Calculated properties

DFT (r2SCAN) gives Mn3Rh4Te (space group R-3m) a formation energy per atom of -0.4 eV atom⁻¹.

r²SCAN+U predicts that CrKF4 (space group P4/mbm, no. 127) has a maximum local magnetic moment of 2.37 μ_B, a magnetic polarization J of 0.00 T and a magnetic energy difference ΔE = E_other − EFM (lowest-energy other order) of -8 meV per magnetic atom.

DFT (r2SCAN) predicts that PdCd3RbO5 (space group P2/m, no. 10) has a crystal density of 7.39 g/cm^3, a decomposition energy (negative if stable) of 104 meV/atom, a cohesive energy per atom of 3.27 eV atom⁻¹ and a N(EF) of 0.00 per eV per atom.

r²SCAN+U predicts that WICl2 (space group Ama2, no. 40) has a mean atomic volume of 28 Å³ per atom.

r²SCAN+rVV10 gives AuPbAgO2 (space group C2/c, no. 15) a mean atomic volume of 17 Å³ per atom.

DFT-PBE gives RhTi4 (space group I4/mmm, no. 139) a formation energy per atom of -0.3 eV atom⁻¹.

DFT (r2SCAN) predicts that PtLiRb (space group P6_3/mmc, no. 194) has a crystal density of 5.94 g/cm^3, a decomposition energy (negative if stable) of 317 meV/atom and a cohesive energy per atom of 2.78 eV atom⁻¹.

r²SCAN+rVV10 gives elpasolite GdNaCs2Br6 a formation energy per atom of -2.1 eV atom⁻¹.

DFT (r2SCAN) predicts that RuBe2Sr2O7 (space group P-42_1m, no. 113) has a mean atomic volume of 13 Å³ per atom.

DFT (r2SCAN) predicts that IrAsSe (space group P2_13, no. 198) has a crystal density of 10.79 g/cm^3 and a cohesive energy per atom of 4.78 eV atom⁻¹. In the lab, IrAsSe (pyrite-type derivative) shows a density of 10.97 g/cm³ (298 K, X-ray density).

DFT (r2SCAN) gives Ni3U2B (space group P6_3/mmc, no. 194) a maximum local magnetic moment of 1.07 μ_B, a magnetic polarization J of 0.42 T, a magnitude of the spin polarisation P at the Fermi energy of 14 % and a magnetic energy difference ΔE = E_other − EFM (lowest-energy other order) of 7 meV per magnetic atom.

DFT (r2SCAN) predicts that ZnIr2Cr (space group P6_3/mmc, no. 194) (no spin) has a shear modulus of 115 GPa and a tensile modulus of 300 GPa.